First-principles data

Q: What does optB88-vdW give for SnSi11 [R3]?
A: The calculated smallest direct gap is 0.958 eV.

Task: estimate the r2SCAN+rVV10 result for B2 ScAg [Pm-3m] (remark: without LO-TO splitting).
Answer: highest zone-center phonon frequency 169 cm⁻¹

Q: What does DFT-PBE give for NbMoGe2Si2 [F222]?
A: The formation energy is -0.28 eV per atom.

Q: What does PBE0@PBE give for PbSnI6 [R3] (-1.6% uniaxial strain along [11-20])?
A: The calculated smallest direct gap is 2.096 eV.